DFT results

Ga6In2Zn (P2/m) was studied in r2SCAN meta-GGA, where its zinc electric field gradient (Vzz) equals 2.80 ×10²¹ V/m², its asymmetry parameter η of the Zn EFG tensor equals 0.71, its Zn quadrupolar coupling magnitude equals 8.25 MHz, its highest-frequency Zn NQR line equals 2.29 MHz, its indium electric field gradient (Vzz) equals -6.37 ×10²¹ V/m² and its asymmetry parameter η of the In EFG tensor equals 0.89.
Within r2SCAN meta-GGA, Ag2AlGaSc4 (R-3m) is found to have a silver electric field gradient (Vzz) of 0.63 ×10²¹ V/m², an asymmetry parameter η of the Ag EFG tensor of 0.00, a gallium electric field gradient (Vzz) of 0.22 ×10²¹ V/m², an asymmetry parameter η of the Ga EFG tensor of 0.00, a Ga quadrupolar coupling magnitude of 0.899 MHz and a highest-frequency Ga NQR line of 0.450 MHz.
Fr2SnAt2Cl2 (I4/mmm) was studied in r2SCAN+rVV10, where its francium electric field gradient (Vzz) equals 3.34 ×10²¹ V/m², its asymmetry parameter η of the Fr EFG tensor equals 0.00, its tin electric field gradient (Vzz) equals -10.5 ×10²¹ V/m², its asymmetry parameter η of the Sn EFG tensor equals 0.00, its astatine electric field gradient (Vzz) equals 46.1 ×10²¹ V/m² and its asymmetry parameter η of the At EFG tensor equals 0.00.
Within r2SCAN meta-GGA, Fe3Mg2P (R-3m) is found to have a phosphorus electric field gradient (Vzz) of -2.80 ×10²¹ V/m² and an asymmetry parameter η of the P EFG tensor of 0.00.